First-principles data

Mg3I5Cl [P31m] / PET-OMAD-S+D3(BJ) (machine-learned potential) / arithmetic mean of the Voigt and Reuss shear moduli: 12.87 GPa / Young's modulus E in the Hill approximation: 32.07 GPa / highest Γ-point phonon frequency of the simulation cell: 283.9 cm-1 / energy of mixing ΔE_mix (reference states: MgI2 and MgCl2, both in space group P-3m1): 17.29 meV/atom / Voigt-Reuss-Hill Poisson ratio ν_VRH: 0.246
TiW2(11-20) slab [P-3m1], t_film = 6.7 Å / DFT (PBEsol) / D(E) averaged from about 0.2 eV below to about 0.2 eV above E_F: 1.146 states/eV per atom
HfZr(10-10) slab [R-3m], t_film = 3.6 Å / PET-OMAD-S (machine-learned potential) / surface energy σ: 1.58 J m⁻²
bcc iron(111) slab, t_film = 7.2 Å / DFT (PBEsol) / work function Φ: 4.12 eV; vs experiment: work function = 4.81 eV (bcc, single crystal, (111) face, photoemission)
chalcopyrite BeSnAs2(110) slab [I-42d], t_film = 7.9 Å / r²SCAN+rVV10 (remark: doubtful: it includes the strain energy of another functional's geometry) / surface energy σ: 0.97 J m⁻²
Pd6ZnPb [P4/mmm], Ag substituting for Pb, 1 in 4 / DFT (LDA) (remark: doubtful: it includes the strain energy of another functional's geometry) / substitutional energy: 1.06 eV
Ru3Rh4 [C2/m] / PET-OMAD-S (machine-learned potential) / arithmetic mean of the Voigt and Reuss shear moduli: 192.4 GPa / Young's modulus E in the Hill approximation: 474.2 GPa
CaCuP [P6_3/mmc], neutral P vacancy, calculated in a cell of 24 atoms / r²SCAN+rVV10 / D(E) averaged from about 0.4 eV below to about 0.4 eV above E_F: 0.292 states/eV per atom
HfSSe [R3m], 2D sheet, number of layers: 3 / PBE+D3(BJ) (remark: doubtful) / E_vac − E_VBM: 6.35 eV
diamond (carbon), (110) surface, H-passivated thin film, t = 15.1 Å / DFT (PBEsol) / E_vac − E_VBM: 2.97 eV
Be2AlGa3O8 [Pm] / DFT (PBEsol) (remark: doubtful: it includes the strain energy of another functional's geometry) / energy of mixing ΔE_mix (reference states: BeGa2O4 and BeAl2O4, both in space group P21/m): 4.974 meV/atom
PdNiGe2(100) slab [Pmn2_1], t_film = 3.5 Å / SevenNet-0 (machine-learned potential) / surface energy σ: 0.88 J m⁻²
CdPSe3 [R-3], 2D sheet, number of layers: 2 / hybrid DFT (HSE06) / theoretical band gap: 2.24 eV; vs experiment: bulk CdPSe3 (rhombohedral, R-3): band gap = 2.28 eV
In3GaP3Sb [Pm], neutral In self-interstitial, calculated in a cell of 32 atoms / hybrid DFT (HSE06) (remark: doubtful) / cell spin magnetic moment: 0.000 μ_B / maximum local spin moment: 0.000 μ_B
TiCuAl4 [I4/mmm], substitutional Si on the Al site, substituted fraction x = 1/16 / PET-OMAD-S (machine-learned potential) / substitutional energy: -0.59 eV
FeSeS [Pmn2_1] / DFT (PBEsol) (remark: doubtful) / total (electronic + ionic) dielectric constant: 31.4
ScSbSe2Te [R3m], 2D sheet, layer number N = 1 / PBE+D3(BJ) / cleavage energy: 0.49 J m⁻²
ScAlN2 [P4/mmm], (110) surface, 4.3 Å film / DFT (PBEsol) / E_vac − E_VBM: 3.55 eV
HfZrC2 [P4/nmm] / DFT (PBE) / D(E) averaged from about 0.2 eV below to about 0.2 eV above E_F: 0.143 states/eV per atom
SrLi4CTe [R3m], (11-20) surface, 10.6 Å film / DFT (PBEsol) (remark: doubtful: the cells may differ in a second way, such as a distortion that only some of them made, so their differences needn't come from the stated change) / E_vac − E_VBM: 2.70 eV
arsenic, film, in (11-20) orientation,, thickness: approx. 10 Å / r²SCAN+rVV10 / work function Φ: 4.95 eV
gallium antimonide / DFT (PBE) / atomic volume: 30.0 Å³ per atom
PbSiCTe [R3m], 2D sheet, layer number N = 1 / DFT (LDA) (remark: doubtful) / E_vac − E_VBM: 4.61 eV
Cs4SnGeI7Cl5 [P1] / HSE06@PBE / theoretical band gap: 1.34 eV
B1 lithium chloride / DFT (PBEsol) / unit-cell parameter a: 5.073 Å; vs experiment: a = 5.14 Å (298 K)
Nb6AlIn [Pm-3] / DFT (r2SCAN) / D(E) averaged from about 0.4 eV below to about 0.4 eV above E_F: 1.170 states/eV per atom
In2Sn [C2/m], (010) surface, 8.4 Å film / PET-MAD-S 1.6 (machine-learned potential) / surface energy σ: 0.40 J m⁻²
ScBC [P63/mmc], (11-20) surface, 4.4 Å film / DFT (PBEsol) / D(E) averaged from about 0.2 eV below to about 0.2 eV above E_F: 0.479 states/eV per atom
Sn2S3Se [Cm], 2D sheet, number of layers: 3 / r²SCAN+D3(BJ)-ATM (remark: doubtful) / hole effective mass (harmonic mean over directions): 0.481 m₀
CdHgTe2 [R3m], (11-20) surface, 7.1 Å film / DFT (PBE) / E_vac − E_VBM: 5.12 eV
lanthanum dodecaboride(001) slab [Fm-3m], t_film = 7.6 Å / DFT (PBE) / surface energy σ: 3.28 J m⁻²
Ga5AlN3P3 [P3m1], substitutional O on the N site (next to 3 Al and 1 Ga), substituted fraction x = 1/9 / MACE-MPA-0 (machine-learned potential) / substitutional energy: -2.29 eV